| formula | symmetry | system | functional | remark | result |
|---|---|---|---|---|---|
| TiN (100), bare | - | MoCl5 adsorbed on a full inhibitor layer of 3-hexyne (bound by hexyne → C6H9* + ½ H2; 2.8 per nm²), less one molecule per cell,, 1.78 nm² cell, gas at 10 Pa | transition-state theory on optB88-vdW//r²SCAN+rVV10 | not checked against measurements; its electronic state is in doubt; with estimated vibrations | log10 θ$_{eq}$ of the intact molecule at 400 °C, neglecting reactions 0.0 |
| 4H-SiC | - | silicon monovacancy, on the hexagonal site of Si, net spin 2 μB at charge 0 and 3 μB at charge -1, in a metastable form at charge 0 | HISS | may be a broken-symmetry spin state; such values missed their lab check | emission bandwidth at 0 K for electron capture by a center of charge 0 0.33 eV; PL band width W(0 K) for hole capture by the -1 state 0.33 eV |
| K adatom on a free-standing 1H-MoSe$_{2}$ monolayer with a V_Se2 column vacancy (top and bottom Se of the same column missing) | - | where it lands, in a periodic sheet of 79 atoms | r²SCAN+rVV10 | - | E$_{HOMO}$ vs. vacuum level on the side with the atom -4.31 eV; lowest unoccupied eigenvalue aligned to the electrostatic vacuum potential on the atom's side -3.72 eV |
| CH$_{3}$OH adsorbed on the Al/Rh-terminated RhAl(110) surface | - | - | rev-vdW-DF2 | this method missed its lab check on binding energies | Gibbs adsorption energy within the harmonic approximation at 200 °C and 10 Pa 0.47 eV; Gibbs adsorption energy within the harmonic approximation at 300 °C and 10 Pa 0.70 eV; Gibbs adsorption energy within the harmonic approximation at 400 °C and 10 Pa 0.93 eV |
| orthorhombic IrSi | Pnma | paired Ir and Si vacancies | r²SCAN + transition-state theory with r²SCAN vibrations | this method missed its lab check on diffusion in compounds; the perfect crystal would probably distort at 0 K; a lower path may exist; the crystal distorts easily, so it may depend on the cell | log10(D$_{defect}$,c / cm² s⁻¹) at 300 °C -18.5 |
| the aqueous conversion of [TeF4(H2O)] (distorted square pyramidal, singlet) to [TeF4(H2O)2] (octahedral, singlet) | - | balanced by liquid water | r²SCAN-D4/SMD//B3LYP-D4 with no outer waters | not checked against measurements | standard free energy change ΔG° at 25 °C 10.6 kJ mol⁻¹ |
| layered hexagonal Al$_{0.67}$Sc$_{0.33}$N doped with 12.5 cat% Lu, held flat | - | stress-free, one quasi-random Al26Sc16Lu6N48 cell | GGA-PBEsol | the same calculation in HSE06 missed its lab check | calculated E$_{gap}$ (counting any defect levels) 1.1 eV |
| cyclo[CH(O)CH$_{2}$CH$_{2}$CHCHCH$_{2}$CH$_{2}$CH]* → cyclo[CCH$_{2}$CH$_{2}$CHCH(O)CH$_{2}$CH$_{2}$CH]* + H* on Ir(211) | - | - | rev-vdW-DF2 | this method missed its lab check | activation energy from the adsorbed reactant 0.10 eV |
| monoclinic HfO$_{2}$, space group P21/c, doped with strontium (6.25% of cation sites) and containing 3.12% compensating oxygen vacancies | - | stress-free, one quasi-random Hf30Sr2O62 cell | r²SCAN+rVV10 | - | effective coordination number of strontium 5.8; mean bond length around Sr 2.399 Å; effective coordination number of hafnium 6.5; mean bond length around Hf 2.118 Å; effective coordination number of oxygen 3.3; mean bond length around O 2.125 Å |
| gaseous TeOBr2 | - | name: dibromooxotellurium | ωB97M-V without VV10//ωB97X-D3(BJ) | - | μ 3.21 D |
| indium zinc oxide (amorphous, 5 In per 1 Zn) | - | In atom (bonded to 5 O and 1 H; to 6 O without the defect; 1.99 Å from the defect) at an O vacancy holding one H (charge +1; as H on metal; the missing O was bonded to 4 In and 1 Zn; nearest metals Zn at 1.9 Å, In at 2.4 Å, In at 2.6 Å, In at 2.8 Å and In at 2.8 Å) | r²SCAN | such values missed their lab check, which had only other elements; a learned potential made the glass | indium-115 quadrupolar coupling C_Q 201 MHz; quadrupolar asymmetry parameter η$_{Q}$ 0.83 |
| fully H-covered Si(111) (one terminal H per top Si) | - | Cl atom (in Cl3Hf; bonded to Hf; one of 3 alike) of the adsorbed product of the step Si-H* + HfCl4 → Si-HfCl3* + HCl, coverage 0.87 per nm² | r²SCAN ΔSCF on r²SCAN+rVV10 geometries | its lab check passed, but had no case like this; the product may have lower forms | Cl 2p3/2 core-electron binding energy (CEBE) from the adsorbate-free substrate's vacuum level on a scale anchored to one measured line 204.53 eV |
| OH-covered (0001) face of α-Al$_{2}$O$_{3}$ bearing 15.3 bridging OH groups per square nanometre | - | ordered monolayer of the silanetriol C11H26O3Si (O-H* + R-Si(OH)3 → O-Si(OH)2R* + H2O, R = undecyl) | rev-vdW-DF2 | not checked against measurements; the silanes aren't cross-linked; a small difference, which magnifies errors | energy change per molecule added on taking the packing density from 3.41 to 5.11 per nm² (negative if energy is released) 0.1 eV |
| MoH(O)$_{2}$I···SiI(CH$_{3}$)$_{3}$ product complex formed by gas-phase ligand exchange between MoO$_{2}$I$_{2}$ and SiH(CH$_{3}$)$_{3}$ | - | singlet | r²SCAN-D4//ωB97X-D3(BJ) | not checked against measurements | enthalpy minus the summed enthalpies of the isolated reactants, all at 298 K 27.1 kJ mol⁻¹ |
| TaCl$_{5}$* → TaCl$_{4}$* + Cl* on the Al-terminated Al$_{3}$Ta(110) surface | - | - | harmonic transition-state theory on optB88-vdW//rev-vdW-DF2 | the same calculation in rev-vdW-DF2 missed its lab check on barriers; the program warned about an electronic state | log10 of the forward rate constant in s⁻¹ at 200 °C 9.6; log10 of the forward rate constant in s⁻¹ at 300 °C 10.1; log10 of the forward rate constant in s⁻¹ at 400 °C 10.5; log10 of the reverse rate constant in s⁻¹ at 300 °C, per site at unit coverages 1.6; log10 of the reaction probability per gas-surface collision at 300 °C 0.0 |
| 2×1-reconstructed clean Si(001) | - | reaction SiH4(g) → SiH3* + H* (dissociative adsorption; SiH3 goes to the Ge atom and H to the Si atom) at neighbouring atoms of two dimers in one row (bare Si and bare Ge), 2.36 nm² cell | transition-state theory on rev-vdW-DF2//r²SCAN+rVV10 | r2SCAN+rVV10 missed its lab check on barriers; a state with two lone dangling bonds may have a lower, spin-polarized form | log10 of the number of barrier crossings per second per free site from the gas at 1 Torr, 400 °C 1.4; log10 of the number of barrier crossings per second per free site from the gas at 1 Torr, 600 °C 1.8; log10 of the number of barrier crossings per second per free site from the gas at 1 Torr, 800 °C 2.1; log10 of the number of barrier crossings per second per free site from the gas at 1 Torr, 1000 °C 2.4; log10 of the surface reaction rate constant in s⁻¹, starting from the adsorbed state, at 400 °C 8.7; log10 of the surface reaction rate constant in s⁻¹, starting from the adsorbed state, at 600 °C 9.5 |
| gas-phase dissociative electron attachment e⁻ + SiH2(SiMe3) → SiH2 + SiMe3⁻ | - | - | r²SCAN-D4//ωB97X-D3(BJ) | not checked against measurements | thermochemical onset at 0 K 2.07 eV |
| N dangling bond (backed by two Si) near the interface of SiO2 on Si3N4 (model 2) | - | 5.1 Å into the amorphous Si3N4 from interface 1 | HSE | one site in one model; this method missed its lab check | 0/-1 CTL referenced to the VBM of amorphous Si$_{3}$N$_{4}$ 1.09 eV; thermodynamic transition level (0/-1), energy below the conduction band minimum of amorphous Si$_{3}$N$_{4}$ 3.36 eV; 0/-1 CTL referenced to the VBM of amorphous SiO$_{2}$ 3.85 eV; thermodynamic transition level (0/-1), energy below the conduction band minimum of amorphous SiO$_{2}$ 3.63 eV |
| the fcc Rh(111) / 4 atomic planes of rock-salt TaN(001) / fcc Rh(111) junction | - | listed from the bottom up, matched at 15:10:15 surface cells, strained by up to 2.2%, each crystal's close-packed rows turned from the last one's by 4° then 4°, the two leads twinned | r²SCAN | an idealized interface | interlayer gap between the TaN and the upper Rh 2.48 Å; d$_{min}$(N-Rh) between the TaN and the top Rh 2.55 Å; d$_{min}$(Ta-Rh) between the TaN and the top Rh 2.37 Å |
| monoclinic InGaZnO$_{4}$ | P2/m | vacancy–nitrogen complex (V$_{\mathrm{O}}$–N$_{\mathrm{O}}$), with its cations ordered, on the O site with 2 Ga + 2 Zn neighbours at a mean 2.03 Å and the O site with 3 In + 1 Zn neighbours at a mean 2.12 Å, net spin 1 μB at charge +2 and 0 μB at charge +1, in a metastable form at charge +1 | DD-r²SCAN | the pair isn't bound at some charges | ΔQ (+2/+1) 4.39 amu^½ Å; peak atomic displacement for the +2/+1 charge-state pair 0.27 Å |
| non-crystalline In–Ga–Zn oxide with [In]:[Ga]:[Zn] = 3:1:2 | - | In atom (neighbours O at 2.05, 2.09, 2.09 and 2.11 Å; nearest metal Zn at 3.14 Å; 2.36 Å from the defect) at an O vacancy (charge +2; the missing O was bonded to 2 In and 2 Zn; nearest metals Zn at 2.1 Å, In at 2.4 Å, In at 2.5 Å, Zn at 2.5 Å and In at 3.2 Å) | LAK ΔSCF on r²SCAN geometries | not checked against measurements; a learned potential made the glass; without the cell's charged background, about 0.2 eV higher per unit of positive charge | In 3d binding energy relative to the average for indium in the defect-free film 0.57 eV |
| single Mn atom on freestanding pristine monolayer HfS$_{2}$ in the 1T phase | - | - | HSE06+rVV10 on r²SCAN+rVV10 geometries | not checked against measurements | cross-layer diffusion barrier starting at the landing site 3.17 eV |
| a 5-atom Cu cluster on bare tetragonal W2N(001), of the β-Mo2N type | - | lowest heaped or upright form | GGA-PBEsol | the surface is metastable, as it has a lower form | minimum Cu–Cu distance within the cluster 2.32 Å; nearest-neighbour distance to surface N 2.01 Å; Σq_Bader over the cluster atoms -0.19 e; net spin magnetization of the cluster by Hirshfeld partitioning 0.0 μ_B; cluster/support interaction energy with the isolated cluster kept at its adsorbed geometry (positive for attraction) 7.66 eV |
| gaseous GaCl2(NH3) | - | name: amminedichlorogallium | ωB97M-V without VV10//ωB97X-D3(BJ) | - | μ 5.82 D |